Computed values

beta-NaFeO2-type magnesium silicon nitride
functional: r2SCAN with independent particles and HSE06's gap, where absorption reaches 1 per μm
remark: by direct transitions alone, 0.61 eV above the indirect gap
photon energy at which the absorption coefficient reaches 1 μm⁻¹: 6.16 eV

Cu$_2$Ga$_2$Te$_3$S (Fmm2)
functional: r2SCAN with independent particles and HSE06's gap, where absorption reaches 1 per μm
remark: by direct transitions alone, 0.36 eV above the indirect gap
photon energy at which the absorption coefficient reaches 1 μm⁻¹: 0.99 eV

Na3LaO3 (Pm-3m), gap: own, wavelength: 589, thickness: 500
functional: r2SCAN with independent particles and r2SCANh's gap, where absorption reaches 1 per μm
photon energy at which the absorption coefficient reaches 1 μm⁻¹: 2.24 eV

Ga$_3$AlSb$_4$ (P-43m), gap: own, wavelength: 589, thickness: 500
functional: r2SCAN+rVV10 with independent particles and r2SCAN+rVV10's gap, where absorption reaches 1 per μm
remark: by direct transitions alone, 0.16 eV above the indirect gap
photon energy at which the absorption coefficient reaches 1 μm⁻¹: 0.88 eV

Mn$_3$Nb$_6$O$_{11}$ (P-3m1), gap: HSE06, wavelength: 589, thickness: 500
functional: r2SCAN+U with independent particles and HSE06's gap, where absorption reaches 1 per μm
remark: by direct transitions alone, 0.39 eV above the indirect gap
photon energy at which the absorption coefficient reaches 1 μm⁻¹: 1.71 eV

chalcopyrite CuBSe2 (I-42d), gap: HSE06, wavelength: 589, thickness: 500
functional: r2SCAN+rVV10 with independent particles and HSE06's gap, where absorption reaches 1 per μm
remark: 0.71 eV above the gap
photon energy at which the absorption coefficient reaches 1 μm⁻¹: 3.07 eV

barium selenate (BaSeO$_4$) (Pnma)
functional: r2SCAN with independent particles and HSE06's gap, where absorption reaches 1 per μm
remark: 0.58 eV above the gap
photon energy at which the absorption coefficient reaches 1 μm⁻¹: 6.97 eV

LiCu$_5$I$_6$ (C2)
functional: r2SCAN with independent particles and HSE06's gap, where absorption reaches 1 per μm
photon energy at which the absorption coefficient reaches 1 μm⁻¹: 3.04 eV